PbS2Sn(11-20) [R-3m, rhombohedral], film thickness 4.2 Å by GGA-PBE -> surface energy 0.12 J/m2
Mg4PdZn [C2/m, monoclinic] by PET-OMat-S (machine-learned potential) -> lowest optical phonon at the zone centre (negative if imaginary) 49.78 cm⁻¹